Task: estimate the r²SCAN+rVV10 result for a free-standing (100) film of 6 cation layers cut from θ (C2/m) Al2O3 (indexed on a 11.8 × 2.9 × 5.6 Å cell, 2×1 cell, with 2 H2O taken up on each face per 33 Å² cell) (remark: not checked against measurements).
Answer: E − E(bulk R-3c corundum + free H₂O) at 0 K 98.6 meV per cation and energy of the crystal that it was cut from relative to the bulk α (corundum, R-3c) phase 76.9 meV per cation